[transition-state theory on rev-vdW-DF2//r²SCAN+rVV10] methylated amorphous SiO2 (a model of SiOCH), with 2.8 Si-CH3 and 1.4 OH per nm², reaction O-H* + Ru(EtCp)(dmpd) → O-Ru(dmpd)* + EtCpH (Ru(EtCp)(dmpd) = (2,4-dimethylpentadienyl)(ethylcyclopentadienyl)ruthenium), 1.45 nm² cell, gas at 10 Pa (remark: this method missed its lab check on sticking probabilities; one patch of a glass that a learned potential made; the slab may have a lower form; with estimated vibrations): log10 of the surface reaction rate constant relative to the adsorbed state, k in s⁻¹, T = 250 °C = -2.5